Crystal	System	Method	Remark	Ru 3d5/2 XPS peak position on a Fermi-referenced binding-energy scale calibrated with one measured line [eV]	E_B(Ru 3d5/2) − E_B(substrate Ru 3d5/2) [eV]
uncovered (0001) face of ruthenium	surface Ru atom (bonded to 9 Ru, and to I of the adsorbate; level with the adsorbate-free surface's top heavy atom; one of 3 alike) beside reacted EtI (split into C2H5 (on Ru) and I (on Ru)), surface coverage 0.99 nm⁻²	PBEsol ΔSCF on r2SCAN+rVV10 geometries	its lab check passed, but had no case like this; other products may be lower	279.74	-0.26